According to r2SCAN, the (112) surface of NiIr3 (I4/mmm) (no spin) has a surface energy of 2.40 J/m^2. At the r2SCAN level, the Cu<sub>3</sub>InO<sub>6</sub> (02-21) surface (R-3) shows a surface energy of 0.34 J/m^2. At the r2SCAN+rVV10 level, the (111) surface of NbZn2Ga (P4/mmm) shows a surface energy of 1.99 J/m^2. At the r2SCAN level, the (210) surface of stishovite (silica) (P4<sub>2</sub>/mnm) shows a surface energy of 1.68 J/m^2. In the lab, SiO2 (phase not stated) shows a mean surface energy of 0.287 J/m². At the r2SCAN level, the (11-20) surface of Hf6CoAl2 (P-62m) (no spin) shows a surface energy of 1.96 J/m^2. At the r2SCAN level, the Ge<sub>15</sub>PdSe<sub>8</sub>Te<sub>8</sub> (1-11) surface (P1) shows a surface energy of 0.30 J/m^2. At the r2SCAN level, the Al<sub>15</sub>Ru<sub>7</sub>Ti<sub>8</sub> (010) surface (Imm2) shows a surface energy of 2.12 J/m^2. At the r2SCAN level, the CInTi<sub>3</sub> (010) surface (Cmcm) shows a surface energy of 1.74 J/m^2. According to r2SCAN, the Se<sub>3</sub>Zr<sub>2</sub> (10-1) surface (C2/m) has a surface energy of 0.48 J/m^2. According to r2SCAN, the (210) surface of altaite (lead telluride) has a surface energy of 0.29 J/m^2. According to r2SCAN, the Ag<sub>2</sub>Lu (103) surface (I4/mmm) has a surface energy of 1.39 J/m^2. At the r2SCAN level, the Ni<sub>2</sub>P<sub>2</sub>Tb (103) surface (I4/mmm) (non-spin-polarized) shows a surface energy of 1.10 J/m^2. At the r2SCAN level, the Mo<sub>2</sub>Pd<sub>3</sub> (20-1) surface (C2/m) shows a surface energy of 1.99 J/m^2. At the r2SCAN+rVV10 level, the Ga<sub>2</sub>S<sub>5</sub>Se (10-1) surface (P1) (remark: may be polar) shows a surface energy of 0.41 J/m^2. At the r2SCAN+rVV10 level, the BiGaSn<sub>2</sub> (100) surface (I-42d) shows a surface energy of 0.65 J/m^2. At the r2SCAN level, the IrMnY (013) surface (Imma) shows a surface energy of 1.70 J/m^2.